formula  case  theory  remark  result
SiSiSi adsorbed on the Ru (10-15) facet  -  r²SCAN+rVV10//rev-vdW-DF2  the same calculation in rev-vdW-DF2 missed its lab check; an adsorbate's atoms are at most weakly bonded to each other; some starts fell apart, so it may be short-lived  ΔEf [SiH4(g)/H2(g) reference] -6.79 eV
O interstitial in amorphous InGaZnO4  at a site where it rests at charge 0 as a peroxide ion, with O bonded to Ga at 1.85 Å, In at 2.28 Å, In at 2.29 Å, and O bonded to Zn at 1.96 Å, In at 2.22 Å, Fermi level at the conduction band minimum, against ½O2  r²SCAN  a learned potential made the glass; not checked against measurements, and a related check on crystals missed; a single hole may be bound too weakly; one site in one model  formation energy at charge -1 0.42 eV
an interstitial O2 molecule in amorphous Ga-Zn oxide (Ga:Zn = 1:1)  at a site beside a void where it rests at charge 0 as a triplet O2 molecule, with O bonded to no metal, and O bonded to Zn at 2.39 Å, Fermi level at the conduction band minimum, against O2 gas  HISS  a learned potential made the glass; not checked against measurements, and a related check on crystals missed; without dispersion; one site in one model  formation energy at charge 0 1.48 eV; formation energy at charge -1 0.12 eV; formation energy at charge -2 -1.49 eV
O interstitial in 1:3:6 (In:Ga:Zn) amorphous In-Ga-Zn oxide  at a site where it rests at charge 0 as a peroxide ion, with O bonded to Ga at 1.93 Å, Ga at 1.95 Å, and O bonded to Zn at 1.97 Å, Zn at 2.05 Å, Fermi level at the conduction band minimum, against ½O2  HSE06 (relaxed in HSE06)  a learned potential made the glass; not checked against measurements, and a related check on crystals missed; one site in one model  formation energy at charge 0 0.94 eV; formation energy at charge -2 -1.50 eV
CH3CH2C/Al3Ta(110) (Al-terminated)  -  optB88-vdW//rev-vdW-DF2  the same calculation in rev-vdW-DF2 missed its lab check  ΔEf [CH4(g)/H2(g) reference] 2.49 eV
fluorine incorporated in place of oxygen in an amorphous oxide of In, Ga and Zn in the atomic ratio 5:1:3  O position with an original first shell of Ga at 1.79 Å, Zn at 1.88 Å and In at 2.10 Å, EC − EF = 0, w.r.t. ½F2 and ½O2  HISS  a learned potential made the glass; not checked against measurements; one site in one model  formation energy at charge +1 -0.93 eV
Mo(PhMe) adsorbed on Mo(110)  -  optB88-vdW//rev-vdW-DF2  the same calculation in rev-vdW-DF2 missed its lab check  formation energy relative to Mo(s), CH4(g) and H2(g) 5.51 eV
one F atom replacing one O atom in a-In2O3  fourfold oxygen site, In–O bonds of 2.05, 2.11, 2.20 and 2.23 Å before substitution, εF at the CBM, ½F2 and ½O2 as references  r²SCAN  a learned potential made the glass; not checked against measurements; one site in one model  formation energy at charge +1 -1.59 eV
CH3NC(CH2)N/RuAl(100) (Al-terminated)  -  RPBE//rev-vdW-DF2  the same calculation in rev-vdW-DF2 missed its lab check  formation energy (gas-phase references: CH4, NH3, H2) 3.51 eV
O interstitial in 5:1:6 (In:Ga:Zn) amorphous In-Ga-Zn oxide  at a site where it rests at charge 0 as a peroxide ion, with O bonded to Zn at 2.00 Å, In at 2.18 Å, and O bonded to Zn at 2.05 Å, In at 2.20 Å, In at 2.34 Å, Fermi level at the conduction band minimum, against ½O2  DD-PBE0  a learned potential made the glass; not checked against measurements, and a related check on crystals missed; a single hole may be bound too weakly; one site in one model; includes a lasting rearrangement of the glass  formation energy at charge -1 0.21 eV
CH2CN adsorbed on the Ni/Si-terminated NiSi(111) surface  -  RPBE//rev-vdW-DF2  the same calculation in rev-vdW-DF2 missed its lab check  formation energy (gas-phase references: CH4, NH3, H2) 3.11 eV
one F atom replacing one O atom in a-Ga2O3  at an O site with original Ga–O bond lengths of 1.83, 1.90 and 1.93 Å, EF at the CBM, referenced to ½F2 and ½O2  DD-PBE0  a learned potential made the glass; not checked against measurements; one site in one model; includes a lasting rearrangement of the glass  formation energy at charge -1 0.09 eV